Crystal  Space group  System  Method  Remark  Result
trigonal nickel ruthenium fluoride NiRuF₆  #149  -3% axial strain in the [11̄00] direction  OFR2  -  density of states within about 0.2 eV of the Fermi level 0.595 states/eV per atom; spin polarisation near the Fermi level -99.99 %; largest spin moment on one atom 1.709 μB
rhombohedral intermetallic Sc₄AuCu₂Zn  #166  -  DFT-LDA  -  density of states within about 0.2 eV of the Fermi level 0.774 states/eV per atom
trigonal palladium gold antimonide PdAuSb₂  #164  under 1 GPa pressure  DFT (r2SCAN)  -  density of states within about 0.2 eV of the Fermi level 0.391 states/eV per atom; mean Fermi velocity 8.009 10⁵ m/s
trigonal intermetallic Ti₃MoAl₂  #164  +0.75% axial strain in the [0001] direction  hybrid DFT (HSE06)  doubtful: the average over energy may be far from the value at the Fermi level itself, and can even change the other way  density of states within about 0.2 eV of the Fermi level 0.210 states/eV per atom
cubic barium titanium tantalum oxide Ba₂TiTaO₆  #225  -  DFT (PBEsol)  -  density of states within about 0.2 eV of the Fermi level 0.208 states/eV per atom; shear modulus (Hill average) 107.6 GPa; Young's modulus (Hill average) 269.4 GPa; Poisson's ratio (Hill average) 0.252; longitudinal speed of sound in a polycrystal 6.527 km/s; transverse speed of sound in a polycrystal 3.758 km/s
hexagonal intermetallic Pd₃Al  #194  -  DFT (PBEsol)  -  density of states within about 0.2 eV of the Fermi level 0.831 states/eV per atom
trigonal Ge₂S₃Te  #156  constrained to the Sn₂S₃Te lattice  v2-sregTM  -  density of states within about 0.2 eV of the Fermi level 0.311 states/eV per atom
Mn2W7  P-3m1  -  SCAN  -  density of states within about 0.2 eV of the Fermi level 0.774 states/eV per atom; spin polarisation near the Fermi level 48.65 %; largest spin moment on one atom 2.909 μB
NbAg4  I4/m  -  TPSS  -  density of states within about 0.2 eV of the Fermi level 1.005 states/eV per atom
rhombohedral GeSbTe₃  #160  under biaxial strain of +1.5% in the (0001) plane  rev-vdW-DF2  -  density of states within about 0.2 eV of the Fermi level 0.656 states/eV per atom; mean in-plane stress, positive in tension 0.764 GPa
Np2Rh2Zn  P4/mbm  -  optPBE-vdW  -  density of states within about 0.2 eV of the Fermi level 2.557 states/eV per atom; spin polarisation near the Fermi level 73.72 %; largest spin moment on one atom 3.554 μB
SnCdSeTe  R3m  on the lattice of SnGeSeTe  DFT-LDA  -  density of states within about 0.2 eV of the Fermi level 0.148 states/eV per atom
tungsten rhenium selenide WReSe₄  -  sheet  DFT (r2SCAN)  -  density of states within about 0.2 eV of the Fermi level 0.440 states/eV per atom
BaCu2Ga  R-3m  -  TM  -  density of states within about 0.2 eV of the Fermi level 0.531 states/eV per atom; mean Fermi velocity 5.453 10⁵ m/s
PrCuAl3  I4mm  on the lattice of PrAgAl3  hybrid DFT (HSE06)  -  density of states within about 0.2 eV of the Fermi level 0.251 states/eV per atom; spin polarisation near the Fermi level -3.17 %; largest spin moment on one atom 2.035 μB
tetragonal intermetallic Re₂Ir₃Zn  #123  -  optB88-vdW  -  density of states within about 0.2 eV of the Fermi level 0.673 states/eV per atom